(010)-oriented CrB-type strontium monosilicide surface (space group Cmcm, No. 63) / GGA-PBE / surface energy: 0.4 J/m²
CeSc₂Si₂H (space group I4/mmm, No. 139) / r2SCAN meta-GGA / magnetic moment: 0.1 μB per atom
Y6Co6Ni16Al (space group Fm-3m), double counting: fixed, kelvin: 600 / PBEsol+DMFT at 600 K with a fixed double counting / magnetic ions' share of the states at the poorer edge of the gap by DMFT, taken as 0 if there is no gap or a wide band sets it: 0.0 %
ThFe2B2 (space group I4/mmm) / r2SCAN meta-GGA / density: 9.32 g/cm³ / cohesive energy: 5.81 eV/atom / states at Fermi level: 0.463 per eV per atom
CH3SeCl3 (space group C2/m) / r²SCAN+D4 / magnetic moment: 0.0 μB per atom
α-aluminium oxide / diffusion Monte Carlo on cohesion (with LDA's fixed nodes, against r²SCAN) / correction by diffusion Monte Carlo to the cohesive energy: 0.01 eV per atom
ThGeOS₂ (space group P4/nmm, No. 129) / r²SCAN+rVV10 / magnetic moment: 0.0 μB per atom
CaMn₂N₂ (space group I4̄m2, No. 119) / r2SCAN meta-GGA / density: 4.52 g/cm³ / cohesive energy: 4.42 eV/atom / states at Fermi level: 0.173 per eV per atom
YOI (yttrium oxide iodide) (space group P4/nmm, No. 129) / DD-r²SCANH with spin-orbit coupling / excess of the least direct gap over the band gap by DD-r2SCANH: 0.22 eV
SrPtSc₂S₆ (space group P1̄, No. 2) / r²SCAN+rVV10 / formation energy: -1.7 eV per atom
CeMg2Ge2 (space group P-3m1) / GGA-PBE / volume: 24 Å³ per atom
Li₈Sr (space group Fm3̄m, No. 225) / r2SCAN meta-GGA / density: 1.03 g/cm³ / cohesive energy: 1.54 eV/atom / states at Fermi level: 0.486 per eV per atom
NaAlVF₆ (space group Imma, No. 74) / r2SCAN meta-GGA / largest atomic moment: 2.24 μB / magnetisation: 0.00 T / lead of parallel spins over the best other order: -27 meV per magnetic atom
gudmundite (FeSbS) / G₀W₀@r²SCAN (with r²SCAN's spin-orbit coupling added) / calculated least direct gap by G0W0 with spin-orbit coupling: 0.97 eV / calculated excess of the least direct gap over the band gap by G0W0 with spin-orbit coupling: 0.07 eV
chalcopyrite CuBSe₂ (space group I4̄2d, No. 122) / r²SCAN+rVV10 / volume: 17 Å³ per atom
LaAc₃Fe₄O₁₂ (space group Im3̄, No. 204) / r²SCAN+U / density: 8.20 g/cm³ / energy above competing phases: 24 meV/atom
MnCrTeSeI (space group Pnma, No. 62) / r²SCAN+rVV10 / magnetic moment: 1.6 μB per atom
Cr3AlC (space group Pm-3m), no spin / r2SCAN meta-GGA / calculated band gap: 0.0 eV
TiCl₃ (titanous chloride) (space group C2/m, No. 12) / r²SCAN linear response, mean field / mean-field Néel temperature by linear response: 89 K
YOs₃Si₂ (space group P6/mmm, No. 191) / GGA-PBE / magnetic moment: 0.0 μB per atom
V₂Pt (space group P6̄2m, No. 189) / GGA-PBE / density: 11.43 g/cm³ / energy above competing phases: 280 meV/atom / cohesive energy: 5.63 eV/atom / states at Fermi level: 1.85 per eV per atom
LiCu₃Cl₄ (space group C2, No. 5) / r2SCAN meta-GGA / magnetic moment: 0.0 μB per atom
KCoO2 (space group I-42d), double counting: following, kelvin: 600 / PBEsol+DMFT at 600 K, paramagnetic / paramagnet's gap by DMFT: 2.0 eV / paramagnet's largest lasting local moment along one axis by DMFT: 3.6 μB / largest instantaneous local moment along one axis by DMFT: 3.68 μB
CsRbCuP (space group Ama2, No. 40) / r2SCAN meta-GGA / volume: 31 Å³ per atom
AgBI₄ (space group Cc, No. 9) / r²SCAN+rVV10 / density: 4.95 g/cm³ / cohesive energy: 2.65 eV/atom
LiCuSnF₆ (space group R3, No. 146) / r2SCAN meta-GGA / density: 4.47 g/cm³ / cohesive energy: 4.00 eV/atom
Be₂(BO₃)Br (space group R32, No. 155) / r²SCAN+rVV10 / magnetic moment: 0.0 μB per atom
Ba₂IBrF₂ (space group Pmma, No. 51) / HSEsol / formation energy: -3.2 eV per atom
TlVHBr₂ (space group C2, No. 5) / r²SCAN+U+rVV10 / calculated band gap: 2.0 eV
La₃HfSb₅ (space group P3̄1m, No. 162) / r²SCAN+rVV10 / density: 7.15 g/cm³ / energy above competing phases: 306 meV/atom / cohesive energy: 4.61 eV/atom / states at Fermi level: 0.55 per eV per atom
RbAg₂PS₄ (space group I4̄2m, No. 121) / r²SCAN+rVV10 / volume: 23 Å³ per atom
Zn2TeCl2 (space group P212121) / r²SCAN+D4 / magnetic moment: 0.0 μB per atom